DFT results

According to r²SCAN+rVV10, one Hf atom on free-standing monolayer 1T-TiS2 with two S vacancies, one in each face and as close as they can be (at its deepest site) (remark: at its deepest site the atom has taken the place of one Ti, which it pushed off; a lower state that displaces an atom of the sheet isn't counted) has a perpendicular distance from the mid-plane of the sheet of 0.25 Å, a Hf Bader charge of 2.02 e, a Hirshfeld atomic spin moment, Hf of 0.03 Bohr magnetons, a total magnetic moment of 2 Bohr magnetons, a shortest Hf-S distance of 2.38 Å and a shortest Hf-Ti distance of 3.09 Å.

At the r²SCAN+rVV10 level, one Nb atom on free-standing monolayer 1T-TiS2 with two S vacancies, one in each face and as close as they can be (at its deepest site) shows a perpendicular distance from the mid-plane of the sheet of 1.32 Å, a Nb Bader charge of 1.26 e, a shortest Nb-S distance of 2.40 Å and a shortest Nb-Ti distance of 2.68 Å.

According to r²SCAN+rVV10, a lone Si atom on free-standing monolayer h-BN with one B vacancy whose 3 bordering atoms are exchanged for O (transition-state structure for through-plane transport) (remark: bonds of the sheet break open) has a perpendicular distance to the sheet mid-plane of 0.01 Å, a Bader charge q on the Si atom of 1.95 e, a local moment of Si in the PAW sphere of 0.00 Bohr magnetons, a shortest guest–sheet Si–O distance of 1.68 Å, a shortest guest–sheet Si–B distance of 1.88 Å and a largest sheet-atom displacement of 2.03 Å.

According to r²SCAN+rVV10, one Y atom on an unsupported 1H-MoS₂ monolayer in which a single Mo is replaced with Nb (activated state for permeation through the membrane) has a perpendicular distance from the mid-plane of the sheet of 0.00 Å, an Y Bader charge of 1.58 e, a Hirshfeld atomic spin moment, Y of 0.07 Bohr magnetons, a total magnetic moment of 0.0 Bohr magnetons, a shortest Y-Mo distance of 2.43 Å and a shortest Y-S distance of 2.46 Å.

At the r²SCAN+rVV10 level, one Cd atom on a free-standing octahedral (1T) HfSe₂ monolayer missing one Se atom from the upper face and a nearest Se atom from the lower face (activated state for permeation through the membrane) shows a perpendicular distance from the mid-plane of the sheet of 0.13 Å, a Cd Bader charge of -0.15 e, a Hirshfeld atomic spin moment, Cd of 0.01 Bohr magnetons, a total magnetic moment of 0.0 Bohr magnetons, a shortest Cd-Hf distance of 2.71 Å and a shortest Cd-Se distance of 2.73 Å.

According to r²SCAN+rVV10, one He atom on free-standing graphene with a divacancy whose 4 rim atoms each carry one H (physisorbed configuration) has a perpendicular distance to the sheet mid-plane of 2.58 Å, a lateral distance from the defect center of 1.65 Å, a Bader charge q on the He atom of 0.00 e, a shortest guest–sheet He–H distance of 2.83 Å, a shortest guest–sheet He–C distance of 3.30 Å and a largest sheet-atom displacement of 0.00 Å.

According to r²SCAN+rVV10, a single Ca atom on free-standing graphene with a divacancy, 4 rim atoms replaced by N and O in turn (activated state for permeation through the membrane) has a perpendicular distance from the mid-plane of the sheet of 1.18 Å, a Ca Bader charge of 1.59 e, a shortest Ca-O distance of 2.12 Å, a shortest Ca-N distance of 2.26 Å and a deformation energy, E_def, of the 2D sheet of 2.60 eV.

At the rev-vdW-DF2 level, Pb single atom + V_S(top) + V_S(bottom), same column, in free-standing 1H-NbS₂ monolayer (activated state for permeation through the membrane) shows a perpendicular distance from the mid-plane of the sheet of 0.17 Å, a Pb Bader charge of 0.09 e, a Hirshfeld atomic spin moment, Pb of 0.00 Bohr magnetons, a total magnetic moment of 0.0 Bohr magnetons, a shortest Pb-Nb distance of 2.77 Å and a deformation energy, E_def, of the 2D sheet of 2.51 eV.